{"compound": "gaseous Ta(NtBu)Cl3", "system": "name: (tert-butylimido)trichlorotantalum", "method": "binary-encounter-Bethe (BEB) theory on G0W0 levels//ωB97X-D3(BJ)", "remark": "not checked against measurements", "total electron-impact ionization cross section Q_ion(10 eV) [Å²]": 0.00745, "total electron-impact ionization cross section Q_ion(12 eV) [Å²]": 0.502, "total electron-impact ionization cross section Q_ion(15 eV) [Å²]": 3.60, "total electron-impact ionization cross section Q_ion(20 eV) [Å²]": 10.4, "total electron-impact ionization cross section Q_ion(30 eV) [Å²]": 19.5, "total electron-impact ionization cross section Q_ion(50 eV) [Å²]": 26.7}